DFT results

Formula; Case; Functional; Remark; Result
the gas-phase reaction Ir(Me-amd)(C2H4)2 → Ir(C2H4)2 + Me-amd; Me-amd: N,N'-dimethylacetamidinato; a collision-limit estimate on ωB97M(2)//PBE0-D3(BJ); "not checked against measurements; far from the other functionals"; "log10 of an upper bound on the high-pressure rate constant in s⁻¹ (200 °C) -20.3; log10 of an upper bound on the high-pressure rate constant in s⁻¹ (300 °C) -13.3; log10 of an upper bound on the high-pressure rate constant in s⁻¹ (400 °C) -8.3"
m-hafnia; S_O, O sublattice position coordinated by 3 Hf atoms, mean separation 2.08 Å, total spin magnetization 0 μB (charge state +6), 1 μB (charge state +5), metastable state of the +6 defect; hybrid DFT (HSE06); "it has rearranged away from the named sites; the same atoms are lower as another defect; one charge is never the lowest (negative U); an unsure charge correction; such values missed their lab check"; "relaxation energy (charge +6, from the geometry of charge +5) 2.18 eV; relaxation energy (charge +5, from the geometry of charge +6) 2.69 eV"